{"compound": "HNMe2 adsorbed on hydroxylated bixbyite Y2O3(111), with 3.1 bridging OH per nm²", "system": "molecular adsorbate, areal density 0.52 nm⁻²", "method": "r2SCAN+rVV10", "shortest bond from adsorbate N to surface Y [Å]": 2.57, "shortest hydrogen bond (N-H···O, from the adsorbate's H to the acceptor) [Å]": 2.01, "largest change in N-H bond length on adsorption [Å]": 0.015, "largest change in C-N bond length on adsorption [Å]": 0.011}